Calculated properties

1. rhombohedral KReBr6 [R-3, #148]: r²SCAN density of states within about 0.2 eV of the Fermi level 0.496 states/eV per atom, spin polarisation near the Fermi level 99.96 %, largest spin moment on one atom 1.792 μB
2. NpFe2Si2 [I4/mmm]: GGA-PBEsol density of states within about 0.2 eV of the Fermi level 2.164 states/eV per atom, spin polarisation near the Fermi level 71.15 %, largest spin moment on one atom 3.066 μB
3. tetragonal CaZr2Mo [P4/mmm, #123]: TM density of states within about 0.2 eV of the Fermi level 0.926 states/eV per atom, mean Fermi velocity 2.341 10⁵ m/s
4. YZnSn2 [P4/nmm]: vdW-DF2 density of states within about 0.2 eV of the Fermi level 0.416 states/eV per atom
5. TaW2S4Se2 [P3m1], +0.75% biaxial strain in the (0001) plane: r²SCAN density of states within about 0.2 eV of the Fermi level 0.271 states/eV per atom
6. rhombohedral Pt3Al4 [R-3m, #166]: r²SCAN density of states within about 0.2 eV of the Fermi level 0.350 states/eV per atom
7. orthorhombic TiTa2Ge6 [C222, #21], ε_[001] = +2.4%, uniaxial: GGA-PBEsol density of states within about 0.2 eV of the Fermi level 0.271 states/eV per atom, uniaxial stress, positive in tension 8.243 GPa
8. Lu2FeO4 [I4/mmm]: r²SCAN density of states within about 0.2 eV of the Fermi level 0.245 states/eV per atom, spin polarisation near the Fermi level -51.84 %, largest spin moment on one atom 3.047 μB
9. α-Ta2C [P-3m1], +3% biaxial strain in the (11-20) plane: TASK density of states within about 0.2 eV of the Fermi level 0.199 states/eV per atom
10. tetragonal Mg3Ag4Al [I4/mmm, #139]: SG4 density of states within about 0.2 eV of the Fermi level 0.224 states/eV per atom
11. orthorhombic PdNiAuIn [Pmmm, #47]: rev-vdW-DF2 density of states within about 0.2 eV of the Fermi level 0.266 states/eV per atom
12. tetragonal Fe3CoPtNi [P4mm, #99]: WC density of states within about 0.2 eV of the Fermi level 0.966 states/eV per atom, spin polarisation near the Fermi level -62.96 %, largest spin moment on one atom 2.767 μB